DFT results

formula & space group & case & method & result \\
\hline
SnCdK$_2$ & No. 63 & neutral Sn$_{i}$, 32-atom supercell, referenced to the pure elements & PET-OMat-S+D3(BJ) (machine-learned potential) & formation enthalpy 0.9 eV \\
CoPtNi3 & R3m & (11-20) surface, 7.7 Å film & PET-OMat-S (machine-learned potential) & surface energy 2.2 J/m^2 \\
TiP & No. 109 & - & GGA-PBEsol & mean atomic volume 15 Å^3/atom \\
CaInN & P4/nmm & (100) surface, 10.9 Å film & r2SCAN+D3(BJ) & surface energy 1.1 J/m^2 \\